## C5H5BO4 [P21/c]
rVV10 results
remark: doubtful
average electron effective mass: 6.04 m_e

## GaAsS₄ [I4̄, No. 82]
HISS+SOC results
average electron effective mass: 0.81 m_e

## Ca3CdNb2O9 [P-3m1]
optB86b-vdW results
average electron effective mass: 0.76 m_e

## C₄H₁₂I₄N₂ [P1̄, No. 2]
LDA results
average electron effective mass: 1.27 m_e

## C₂₄H₂₂N₂O₄ [P1̄, No. 2], at 1.5 GPa
HSE06+D3(BJ) results
average electron effective mass: 1.51 m_e

## LaSH [P6̄m2, No. 187]
PBEsol results
average electron effective mass: 0.37 m_e

## CCl3F3Si [C2/m], +1.6% uniaxial strain along [100]
r2SCAN+D3(BJ) results
average electron effective mass: 2.10 m_e

## P₄N₆O [Pnnm, No. 58]
HSE06 results
average electron effective mass: 0.62 m_e

## CsY₂TlTe₄ [P6̄m2, No. 187], +2.4% biaxial strain parallel to (0001)
AM05 results
average electron effective mass: 0.56 m_e

## N-Nb₂O₅, +1.5% biaxial strain parallel to (100)
HISS results
average electron effective mass: 0.67 m_e
measured: Nb2O5 (α): electron mass = 4 m_e (oxygen-deficient, n-type, Seebeck effect)

## Se₂S [P1, No. 1], ε_biax = -3.6% in the (001) plane, all other strains zero
r2SCAN+rVV10 results
average electron effective mass: 0.31 m_e

## AgCdAsS4 [I-4]
r2SCAN+D3(BJ) results
average electron effective mass: 0.33 m_e

## pyrite PtN₂, -1.6% biaxial strain parallel to (001)
r2SCAN results
remark: doubtful
average electron effective mass: 0.57 m_e

## K3BiAs6Se12 [P-3], -1% uniaxial strain along [1-100]
PBEsol results
remark: doubtful
average electron effective mass: 0.30 m_e

## COTe [R3m, No. 160]
HISS results
average electron effective mass: 1.07 m_e

## ordered Cd₀.₅Hg₀.₂₅Zn₀.₂₅S [Pm, No. 6], +3% biaxial strain parallel to (001)
LDA results
average electron effective mass: 0.09 m_e

## AgBiTe2 [R3m]
optPBE-vdW results
average electron effective mass: 0.46 m_e

## BaZrN₂ [P4/nmm, No. 129], -1.5% axial strain in the [001] direction
r2SCAN+rVV10 results
remark: doubtful
average electron effective mass: 0.31 m_e

## tetragonal SrHfO3 [I4/mcm], +1.5% uniaxial strain along [110], other dimensions held
r2SCAN results
average electron effective mass: 0.61 m_e

## Na₂I₃BrF₂ [I4mm, No. 107]
r2SCAN results
average electron effective mass: 1.05 m_e

## In₂GeS₅ [P1, No. 1]
PBEsol+D3 results
average electron effective mass: 0.30 m_e

## AlSbSSe₃ [P1, No. 1]
PBEsol+D3(BJ) results
average electron effective mass: 0.76 m_e

## GaBPAs [Pmm2]
r2SCAN results
average electron effective mass: 0.27 m_e

## KMgCuS₂ [P2/c, No. 13]
PBEsol+D3(BJ) results
average electron effective mass: 0.75 m_e

## AlBiO₃ [C2/m, No. 12], +2% biaxial strain parallel to (001)
PBEsol results
average electron effective mass: 0.77 m_e

## Li₄Sr₄Bi₃Sb [I4mm, No. 107], +1.5% axial strain in the [100] direction
GLLB-SC results
remark: doubtful
average electron effective mass: 0.52 m_e

## ScGa₃Al₃N₇ [Cm, No. 8], -1.5% axial strain in the [010] direction
PBEsol results
average electron effective mass: 0.28 m_e

## chalcopyrite AgGaSe2 [I-42d]
r2SCAN results
average electron effective mass: 0.10 m_e

## MgTa₂S₄ [Pnnm, No. 58]
PBEsol results
remark: doubtful
average electron effective mass: 0.49 m_e

## Rb₂LiAuH₆ [I4/mmm, No. 139], +1% axial strain in the [100] direction
HSE06 results
remark: doubtful
average electron effective mass: 0.90 m_e

## RbVCl₆ [C2/m, No. 12]
vdW-DF-C09 results
average electron effective mass: 1.77 m_e

## O1-NiO2 [P-3m1], +1.6% uniaxial strain along [1-100], other dimensions held
HSE06+D3 results
remark: doubtful
average electron effective mass: 0.86 m_e